DFT results

formula  space group  lab value  theory  remark  formation energy [eV atom⁻¹]
NiCo<sub>2</sub>Si<sub>6</sub>  P-3m1  -  DFT (PBEsol)  -  -0.6
hexagonal Ni2In  P63/mmc  -  DFT (PBEsol)  -  -0.1
CdPbSe<sub>2</sub>  P3m1  -  optB88-vdW  doubtful: it includes the strain energy of another functional's geometry  -0.4
GeSc<sub>2</sub>Se<sub>2</sub>Te<sub>2</sub>  R-3m  -  MACE-MPA-0 (machine-learned potential)  doubtful: it includes the strain energy of another functional's geometry  -0.4
RbLiFBr  R3m  -  SevenNet-l3i5+D3(BJ) (machine-learned potential)  -  -2.2
corundum-type diindium trioxide  -  formation enthalpy = -925.92 kJ/mol (α, 298 K)  DFT-LDA  doubtful: it includes the strain energy of another functional's geometry  -1.8
Bi<sub>3</sub>SbSe<sub>6</sub>  R-3m  -  MACE-MPA-0+D3(BJ) (machine-learned potential)  -  -0.4
SiGe5P8  Pm  -  PET-MAD-S 1.6 (machine-learned potential)  -  0.2
Cd2SSe  P3m1  -  MS2  doubtful: it includes the strain energy of another functional's geometry  -0.6
CoRh<sub>2</sub>CuAl<sub>8</sub>  Cmmm  -  DFT (PBE)  -  -0.5
AuCoSe2  Amm2  -  SevenNet-0 (machine-learned potential)  doubtful: it relaxed to a cell whose proportions differ from the given one's by over 8%  0.1
Ba<sub>3</sub>ZrHf<sub>2</sub>O<sub>9</sub>  P4/mmm  -  DFT (PBEsol)  -  -3.4
stannite-type Cu<sub>2</sub>HgGeS<sub>4</sub>  -  -  r2SCAN meta-GGA  doubtful: it includes the strain energy of another functional's geometry  -0.4
AlGa3P4  Cm  -  DFT-LDA  -  -0.5
K<sub>3</sub>Li<sub>3</sub>Bi<sub>2</sub>  P-6m2  -  MACE-MPA-0 (machine-learned potential)  -  -0.3
ZrMoO<sub>2</sub>  P-6  -  DFT (PBE)  -  -1.6
Mo<sub>6</sub>SbTe<sub>8</sub>  R-3  -  DFT (PBEsol)  -  -0.2
Hf<sub>3</sub>SnS<sub>8</sub>  P-4m2  -  SevenNet-l3i5 (machine-learned potential)  -  -1.0
Al<sub>2</sub>GeGa<sub>5</sub>  P3m1  -  optB88-vdW  doubtful: it includes the strain energy of another functional's geometry  0.1
HfTi2NbN4  Pmm2  -  MACE-MPA-0 (machine-learned potential)  -  -1.6
Ge<sub>2</sub>Al<sub>2</sub>O<sub>5</sub>  P-3m1  -  DFT-LDA  doubtful: it includes the strain energy of another functional's geometry  -2.0
Ta<sub>3</sub>Cr<sub>3</sub>C<sub>4</sub>  P3m1  -  MACE-MPA-0 (machine-learned potential)  -  -0.3
Fe4GeSi3  R3  -  PET-OMat-S (machine-learned potential)  -  -0.4
diruthenium phosphide (Ru<sub>2</sub>P)  Fm-3m  -  r2SCAN meta-GGA  -  -0.4
Re<sub>4</sub>S<sub>5</sub>Se<sub>3</sub>  P3m1  -  DFT-LDA  doubtful: it includes the strain energy of another functional's geometry  -0.4
Al<sub>2</sub>TeSe  R3m  -  PBE+D3  -  -0.5
Li3Sb  P4/mmm  -  DFT (PBEsol)  -  -0.5
SbBN<sub>2</sub>  Pmmn  -  SevenNet-0 (machine-learned potential)  doubtful: it includes the strain energy of another functional's geometry  0.2
Ga<sub>2</sub>TeSe  P-6m2  -  DFT-LDA  -  -0.4
LaY  R-3m  -  PET-OMat-S (machine-learned potential)  -  0.0
GeSi<sub>9</sub>  Imm2  -  DFT (PBEsol)  -  0.0
Zr<sub>3</sub>TiO<sub>8</sub>  Pm-3m  -  r2SCAN+D3(BJ)  -  -3.5